cubic aluminum antimonide (F-43m), substitutional boron on the antimony site (B(Sb)), -2 charge state, excluding phonon scattering by free carriers by r²SCAN + T-matrix and Boltzmann transport (remark: this method missed its lab check on dopants that give free carriers; the defect's scattering is probably a little low) => lattice thermal conductivity at room temperature for a defect concentration of 1 × 10¹⁷ cm⁻³ 62.5 W m-1 K-1, 300 K lattice thermal conductivity at a defect density of 1E18 cm-3 60.3 W m-1 K-1, phononic thermal conductivity at room temperature with 1 × 10¹⁹ defects per cubic centimetre 48.5 W m-1 K-1, κ_latt(300 K) at a defect concentration of 1×10²⁰ cm⁻³ 25.9 W m-1 K-1, kL (300 K, defect conc. 1e21 cm⁻³) 9.72 W m-1 K-1
the reaction CHCCHCHCHC* → CCHCHCHC* + CH* on Cu(111) by harmonic transition-state theory on RPBE//rev-vdW-DF2 => base-10 logarithm of the forward reaction rate constant in s⁻¹ at 200 °C -6.2, base-10 logarithm of the forward reaction rate constant in s⁻¹ at 300 °C -2.8, base-10 logarithm of the forward reaction rate constant in s⁻¹ at 400 °C -0.5, log10 of the reverse rate constant in s⁻¹ at 300 °C, per site at unit coverages 7.9
the reaction AlH2I* → AlH2* + I* on Al-terminated Al3Ti(110) by r²SCAN+rVV10//rev-vdW-DF2 (remark: the same calculation in rev-vdW-DF2 missed its lab check) => forward activation barrier from the adsorbed reactant 0.25 eV, transition-state energy referenced to the vapour-phase reactant -2.04 eV
W⁻ formation from gaseous W(C6H6) by electron attachment with loss of neutral C6H6 by CCSD(T)//ωB97X-D3(BJ) (remark: not checked against measurements; some of this molecule's thresholds have a large triples correction; a ground state's spin is unsure) => thermodynamic threshold (T = 0 K) 1.05 eV
amorphous SiO2 with 4.1 OH per nm², (ethylcyclopentadienyl)(pyrrolyl)ruthenium adsorbed on a full inhibitor layer of acetic acid (bound by AcOH + OH* → C2H3O2* + H2O; 3.4 per nm²), 1.45 nm² cell by transition-state theory on r²SCAN+rVV10 (remark: not checked against measurements; one patch of a glass that a learned potential made; the slab has a lower form; with estimated vibrations) => Arrhenius activation energy for molecular desorption (250 °C) 0.64 eV, log10 of the prefactor of molecular desorption in s⁻¹ at 250 °C 18.0, log10 of the rate coefficient for molecular desorption in s⁻¹ at 150 °C 10.3, log10 of the rate coefficient for molecular desorption in s⁻¹ at 250 °C 11.8, log10 of the rate coefficient for molecular desorption in s⁻¹ at 350 °C 12.8
diamond-cubic germanium (Fd-3m), indium interstitial migration, path: the lowest for long-range travel, charge +1 by HSE06 hybrid DFT (remark: a rival form or path lies close; the same calculation in r2SCAN missed its lab check) => minimum eigenvalue of ΔPij = Pij(saddle) − ⟨Pij(ground state)⟩, averaged over orientations, P being the elastic dipole tensor (positive for expansion) -4.0 eV, middle eigenvalue of ΔP = P_saddle − ⟨P_ground state⟩, with ⟨ ⟩ the average over orientations (positive for lattice expansion) 4.3 eV, highest principal value of the activation elastic dipole tensor (saddle point minus orientation-averaged ground state, positive for expansion) 8.0 eV
ferroelectric orthorhombic (Pca2_1) ZrO2 with 3.12% uncompensated oxygen vacancies (per O site), monodomain (111) epilayer, biaxial strain ε∥ = +2%, Zr32O62 cell, longest lattice axis as 1, direction of P from the fluorite parent as 3 by GGA-PBEsol (remark: not checked against measurements) => second-order elastic constant C44 75 GPa, second-order elastic constant C55 67 GPa, second-order elastic constant C66 105 GPa
aqueous cleavage of the Si-O bond of Si(OH)3-OH by two HF, 1 M pre-complexed etchant, +3 explicit H2O, associative route by DLPNO-CCSD(T)/CBS//B3LYP-D4 plus ωB97M-V/SMD solvation (remark: this method missed its lab check) => Gibbs free energy barrier at 25 °C (largest rise from the reactants or any preceding minimum) 64.9 kJ mol⁻¹, log₁₀(k_TST/s⁻¹) per bond (25 °C, [preassociated etchant] = 1 M) 1.4
amorphous phase of In-Ga-Zn-O with 4:1:1 cation stoichiometry, In atom (bonded to 4 O; to 5 O without the defect; 2.49 Å from the defect) at an O vacancy (charge +2; the missing O was bonded to 3 In and 1 Ga; nearest metals Ga at 1.6 Å, In at 2.1 Å, In at 2.5 Å, In at 2.8 Å and In at 3.3 Å) by HSE06 on r²SCAN geometries (remark: such values missed their lab check, which had only other elements; a learned potential made the glass) => C_Q (e²qQ/h) of ¹¹⁵In 381 MHz
a single S adatom on Ru(0001) by r²SCAN+rVV10 (remark: the program warned about an electronic state) => shortest adatom–Ru bond length at the saddle point of the hop with the lowest activation energy 2.26 Å, transition-state height above the clean surface's topmost atom, for the lowest-barrier hop 1.79 Å, Bader charge at the saddle point of the lowest-barrier hop -0.50 e, abs(μ_spin) on the adatom (Hirshfeld, easiest-hop saddle) 0.00 Bohr magnetons
IrF6 adsorbed on Ir(111) by detailed balance with unit sticking on rev-vdW-DF2 (remark: this method missed its lab check on binding energies) => log10 of the desorption rate constant in s⁻¹ at 200 °C -8.3, log10 of the desorption rate constant in s⁻¹ at 300 °C -4.1, log10 of the desorption rate constant in s⁻¹ at 400 °C -1.2
Si-H cleavage by OH⁻(aq) in SiH(SiH3)2-H (cluster model for Si), plus 6 explicit H2O, etchant conc. 1 M, proceeding associatively by ωB97M-V/SMD//B3LYP-D4 (remark: this method missed its lab check; the change with temperature is unreliable) => Gibbs free energy barrier at 80 °C (largest rise from the reactants or any preceding minimum) 78.5 kJ mol⁻¹, decadic logarithm of the Eyring–Polanyi rate per bond in s⁻¹ at 80 °C with etchant at 1 mol dm⁻³ 1.3
dipolar dissociation (DD) channel e⁻ + HfHCl3 → Cl⁻ + [HfHCl2]⁺ + e⁻ (gas phase) by PBE0-D3(BJ)//ωB97X-D3(BJ) (remark: not checked against measurements) => thermodynamic threshold (T = 0 K) 9.38 eV
near-interface C dangling bond backed by three Si, SiO2 on 4H-SiC(11-20), 0.8 Å into the 4H-SiC from interface 1, total charge 0, reaction: C• + H2 → C-H + H by r2SCAN meta-GGA (remark: one path at one site in one model; the same calculation in HSE06 missed its lab check) => initial-state energy on the reaction path, measured from the bare neutral dangling bond and isolated H2 0.21 eV, apparent reaction barrier measured from the isolated neutral dangling bond and gaseous H2 0.56 eV, FS energy referenced to the separated reactants, neutral dangling bond and gas-phase H2 0.20 eV, reaction energy from isolated reactants to isolated products 0.26 eV
borophosphosilicate glass with three B and two P to 14 Si (modelled as Si28B6P4O75), reaction P-O + HF → P-F + H-O of one molecule with one P-O bond, at one 1.56 Å bond picked as typical, with the attacked P bonded to 4 O, and the leaving O to 1 P and 1 Si at an angle of 134° to the bond by PBE0-D3(BJ) on r²SCAN+rVV10 geometries (remark: the same calculation in r2SCAN+rVV10 missed its lab check on reaction energies; the glass is a bond-switching model) => overall reaction energy from the free gas molecule and guest-free glass to the product (negative if downhill) 0.53 eV
amorphous phase of In-Ga-Zn-O with 4:2:3 cation stoichiometry, O atom (bonded to 1 In and 2 Ga; 2.71 Å from the defect) at an O vacancy holding one H (charge -1; as H on metal; the missing O was bonded to 1 In, 1 Ga and 1 Zn; nearest metals Zn at 1.8 Å, In at 1.8 Å, In at 2.8 Å, In at 2.9 Å and Ga at 3.1 Å) by LAK on r²SCAN geometries (remark: such values missed their lab check; a learned potential made the glass; metals trap two of the electrons, and in HSE06 such forms are almost never as stable as charge +1) => ¹⁷O C_Q -4.04 MHz